{"formula": "GeO8Y4", "sg": "Pnma, No. 62", "case": "Y-site vacancy (VY), site 4c at 0.22 0.25 0.03", "xc": "r2SCAN with HSE06 band edges", "(+/0) defect level above the top of the valence band [eV]": 0.60, "(+/0) defect level below the bottom of the conduction band [eV]": 4.40, "(2-/3-) defect level above the top of the valence band [eV]": 1.82, "(2-/3-) defect level below the bottom of the conduction band [eV]": 3.18}
{"formula": "MgPS2Se", "sg": "C2/m, No. 12", "case": "P-site vacancy (VP)", "xc": "r2SCAN+rVV10 with HSE06 band edges", "(+/-) defect level above the top of the valence band [eV]": 1.85, "(+/-) defect level below the bottom of the conduction band [eV]": 1.60}